compound	case	method	remark	O 1s chemical shift in binding energy, referenced to the average of all O sites in the defect-free film [eV]
a-InGaZnO4 obtained at a quenching rate of 3 K ps⁻¹	O atom (neighbours Ga at 1.83 Å (which has 4 O), Ga at 1.87 Å (5 O), In at 2.22 Å (5 O); 3.32 Å from the defect) at an O vacancy (charge 0; the missing O was bonded to 2 In and 1 Zn; nearest metals In at 1.8 Å, In at 1.9 Å, Zn at 2.0 Å, Ga at 3.0 Å and Zn at 3.4 Å)	HSE06 ΔSCF on r2SCAN geometries	not checked against measurements; a learned potential made the glass	-0.63